Calculated properties

Compound	Symmetry	Case	Method	Remark	Result	observed
ScAsSe (001)	No. 62	9.0-Å-thick slab	r2SCAN meta-GGA	-	γ_surf 0.65 J m-2	-
Na4FeO3	No. 9	neutral missing sodium atom (site 4 of 4), 32-site supercell	r2SCAN meta-GGA	-	largest local magnetic moment (spin contribution) 3.318 Bohr magnetons	-
GdV4Mn3O12	No. 204	-	PBEsol+DMFT	-	max. long-lived d moment (PM state) 3.952 Bohr magnetons; largest unscreened (instantaneous) d-shell local moment 4.017 Bohr magnetons	-
rock-salt ScS	-	arsenic incorporated on the scandium sublattice, 1 in every 16 substituted	HSE06 hybrid DFT	-	D(E) averaged from about 0.4 eV below to about 0.4 eV above E_F 0.510 states/eV per atom	-
PdAl	P213	(110) surface, 13.7 Å film	DFT-LDA	doubtful: it includes the strain energy of another functional's geometry	γ_surf 2.01 J m-2	-
Y4Ni3Ga	No. 25	-	DFT (PBEsol)	-	volumetric mass density 6.181 g/cc; mean NN distance 2.682 angstrom; lattice parameter a 3.727 angstrom; unit cell dimension b 4.232 angstrom; c 10.24 angstrom; mean nearest-neighbour (NN) distance of nickel for a coordination number of 2 2.539 angstrom	-
MgZn2Se2Te	P3m1	neutral Te vacancy (next to 4 Zn), 48-atom cell, from the pure elements	DFT (PBEsol)	-	formation enthalpy 2.85 eV	-
Zn2SnSe4	No. 121	antimony incorporated on the tin sublattice, 1 in every 5 substituted	r²SCAN0	-	theoretical energy gap between occupied and unoccupied states 1.483 eV; total spin magnetic moment of the cell 1 Bohr magnetons; largest local magnetic moment (spin contribution) 0.157 Bohr magnetons	-
RbMnCl3	No. 127	-	DFT (PBEsol)	not the ground state	formation enthalpy -1.46 eV atom⁻¹	RbMnCl3 (hexagonal, hexagonal BaTiO3 type, P63/mmc): formation enthalpy = -224.7 kcal/mol (298 K, solution calorimetry)
ZrNbTe4	No. 12	freestanding sheet, 2 ML	r²SCAN+D3(BJ)	-	work function Φ 4.77 eV	-
BiAsSe	No. 62	-	r²SCAN+D3(BJ)-ATM+SOC	doubtful: it includes the strain energy of another functional's geometry	formation enthalpy -0.13 eV atom⁻¹	-
CsCl-type FeSi (110)	-	17.4-Å-thick slab	HISS	-	work function Φ 4.77 eV	-